GLLB-SC gives monoclinic SnSi5Ge6 (space group Pm) a calculated band gap of 0.57 eV.
DFT-r2SCAN gives hexagonal germanium dioxide (space group P6422) a density of 3.546 g/cm³, a mean distance to the nearest neighbour of 1.728 Å, a lattice constant a of 5.369 Å, a lattice constant c of 5.889 Å and a mean distance from the Ge site to its 4 nearest neighbours of 1.728 Å. In experiments on GeO2 (α, tetragonal, P42/mnm), the density is 6.239 g/cm³ (293 K).